Q: What does HSE06-D3(BJ)//r2SCAN+rVV10 give for the etch step (*N)2SiF2 + HF(g) → (*N)SiF3 + *NH (HF breaking the Si-N back bond, with a neighbouring group of the surface as the proton's relay; once the site has reacted with 1 HF) on a-Si3N4 (NH2 areal density = 4.3 nm⁻², NH areal density = 4.3 nm⁻²) (1.16 nm² slab cell, reaction at the Si with starting bonds of 1.59 and 1.61 Å to F and 1.73 and 1.75 Å to N, of which the 1.73 Å one is cleaved) (remark: one patch of a glass that a learned potential made; one site of one small amorphous model; the surface is metastable, as it has a lower form)?
A: The theoretical gap of the thin slab with its surface states (before the step) is 4.71 eV, the highest occupied level of the slab (before the step, relative to vacuum) is -5.53 eV and the lowest unoccupied level of the slab (before the step, relative to vacuum) is -0.82 eV.

Task: estimate the rev-vdW-DF2//r2SCAN+rVV10 result for the etch step (*Si)GeH(OH)2 + HF(g) + H2O(g) → *SiH + GeHF(OH)2(g) + H2O(g) (HF breaking the last Ge-Si back bond, with H2O as the proton's relay) on H-Si(111) surface with each top Si atom singly terminated (simulation box with 1.15 nm² in-plane area) (remark: not checked against measurements).
Answer: co-adsorption energy of both molecules before reaction (negative if bound) -1.11 eV, reaction energy (from the separated reactants to the separated products) -0.15 eV, reaction energy (from the separated reactants to the adsorbed products, before desorption) -0.81 eV and desorption energy of both gaseous products 0.67 eV

Q: What does ωB97M-V//ωB97X-D3(BJ) give for the gas-phase reaction BF2Cl⁻ → BFCl⁻ + F (remark: not checked against measurements; the ion is at best metastable)?
A: The dissociation energy at 0 K is 5.56 eV.

Q: What does r2SCAN (VASP) give for Te_Si at the (111) intrinsic stacking fault in SiC (F-43m, cubic) (charge state 0) (remark: the charge may not stay on the guest)?
A: The Bader charge of Te (on the site nearest the fault plane) is 1.5 e, the shortest Te-C distance (on the site nearest the fault plane) is 2.075 Å, the displacement of Te off its site (on the site nearest the fault plane) is 0.01 Å, the Bader charge of Te (far from the fault) is 1.5 e, the shortest Te-C distance (far from the fault) is 2.051 Å and the displacement of Te off its site (far from the fault) is 0.01 Å.

Task: estimate the r2SCAN+rVV10 + harmonic transition-state theory on rescaled r2SCAN geometries and vibrations result for H migration by the interstitial mechanism in IrSi (Pnma) (no tunneling, in the slowest direction, along [100]) (remark: not checked against measurements).
Answer: log10 of the diffusivity in m²/s (100 °C) -13.2, log10 of the diffusivity in m²/s (400 °C) -10.2, log10 of the diffusivity in m²/s (800 °C) -8.8, activation energy of diffusion (Arrhenius slope at 400 °C) 0.50 eV and log10 of the diffusion prefactor D0 in m²/s (400 °C) -6.5

Task: estimate the r2SCAN+rVV10 result for an unsupported (111) nanosheet comprising 5 cationic layers of orthorhombic Pca21-HfO2 (polar axis along c, under +3% biaxial strain, clean surfaces) (remark: this method missed its lab check).
Answer: change from the bulk in the spacing between cation layers 1 and 2 (counted from the polarization's positive face) -2.2 %, change from the bulk in the spacing between cation layers 2 and 3 (counted from the polarization's positive face) 0.2 %, change from the bulk in the spacing between cation layers 3 and 4 (counted from the polarization's positive face) -0.8 % and change from the bulk in the spacing between cation layers 4 and 5 (counted from the polarization's positive face) -1.9 %

Q: What does transition-state theory on optB88-vdW//r2SCAN+rVV10 give for (cyclopentadienyl)trimethoxohafnium adsorbed on a full inhibitor layer of (dimethylamino)trimethylsilane (bound by SiMe3(NMe2) → SiC5H14N* + ½ H2; 2.0 per nm²) on bare W(110) surface (1.48 nm² slab cell, gas phase at 10 Pa) (remark: not checked against measurements; with estimated vibrations)?
A: The log10 of the equilibrium fractional coverage by the intact molecule, ignoring reactions (250 °C) is -6.5.

Q: What does HSE06 give for the Mo adatom on freestanding 1L-MoS2 (2H, biaxial strain ε = +4%) (remark: a charge is only barely stable)?
A: The most stable charge with Fermi level in mid gap is 1 e, the highest stable charge is 1 e and the lowest stable charge is -1 e.

Task: estimate the PBE0-D3(BJ)//ωB97X-D3(BJ) result for the NbCl5·CH3CH(CH3)OH adduct preceding gas-phase protolysis to Nb(CH3CH(CH3)O)Cl4 and HCl (spin-zero state) (remark: not checked against measurements).
Answer: enthalpy at 298 K relative to the separated reactants -82.3 kJ/mol

Q: What does LAK give for the N_O defect in a TiN(111)/orthorhombic Hf0.5Zr0.5O2/TiN(111) capacitor (mixed Hf/Ti site (2 Hf, 3 Ti), 1.4 Å from the electrode's outermost plane at interface 2, 6.3×10¹³ cm⁻²) (remark: one site in one model; the oxide holds a little charge at the Fermi level; only its sign was checked against measurements)?
A: The shift of the electron barrier (positive if the effective work function rises) is 0.04 eV.

Q: What does transition-state theory on HSE06-D3(BJ)//r2SCAN+rVV10 give for the reaction O-H* + AlEt3 → O-AlEt2* + C2H6 (AlEt3 = triethylaluminium) on amorphous SiO2 with 4.1 OH per 100 Å² of surface (1.45 nm² slab cell, gas phase at 10 Pa) (remark: r2SCAN+rVV10 missed its lab check on sticking probabilities; one patch of a glass that a learned potential made; the slab has a lower form)?
A: The Arrhenius activation energy of the reaction from the adsorbed state (250 °C) is 0.16 eV, the log10 of the rate constant of the reaction from the adsorbed state in s⁻¹ (250 °C) is 11.8, the log10 of the reverse rate constant in s⁻¹ (250 °C) is -6.5 and the log10 of the reaction probability per collision (250 °C) is 0.0.

Q: What does r2SCAN+rVV10 give for CHF3 on a free-standing graphene monolayer (intact molecule, surface coverage 0.77 nm^-2) (remark: not checked against measurements)?
A: The adsorption energy (negative if bound) is -0.22 eV.

Q: What does r2SCAN+rVV10 give for the reaction P-O + H2O → P-OH + H-O of one molecule with one P-O bond in P-doped silica glass (PSG, atomic P/Si = 1/8, Si32P4O74 supercell) (for one 1.57 Å bond taken as typical, with O (linking 1 P and 1 Si at 132°) displaced from the attacked P (4-fold coordinated by O)) (remark: not checked against measurements; the glass is a bond-switching model)?
A: The energy of the molecule beside the bond before it reacts (relative to the free gas and the empty glass) is -0.68 eV.

Q: What does r2SCAN+rVV10 give for a C atom (bonded to 3 H and C) of intact adsorbed acetic acid on amorphous Al2O3 with 7.2 F per nm² (coverage 0.90 per nm²) (remark: one small patch, and a learned potential made the glass; the surface is metastable, as it has a lower form)?
A: The bond length C-H is 1.09 Å, the bond length C-C is 1.49 Å and the height above the adsorbate-free surface's top heavy atom is 2.4 Å.

Q: What does a collision-limit estimate on ωB97M-V//PBE0-D3(BJ) give for the gas-phase reaction LaPh3 → LaPh2 + Ph (remark: not checked against measurements)?
A: The log10 of an upper bound on the high-pressure rate constant in s⁻¹ (200 °C) is -18.2, the log10 of an upper bound on the high-pressure rate constant in s⁻¹ (300 °C) is -11.8 and the log10 of an upper bound on the high-pressure rate constant in s⁻¹ (400 °C) is -7.2.

Task: estimate the ωB97M-V/SMD//B3LYP-D4 result for the first intermediate in the aqueous cleavage of the Si-N bond of Si(NHSiH3)3-NH2 (a cluster model of silicon nitride) by F⁻ (3 further explicit waters, etchant at 1 mol/L, associative path; at this point: adduct).
Answer: Si-N Wiberg bond order (bond to the leaving group) 0.62, intrinsic atomic orbital charge on the central Si 1.72 e, intrinsic atomic orbital charge on the leaving N -0.98 e and Si-F Wiberg bond order (new bond) 0.35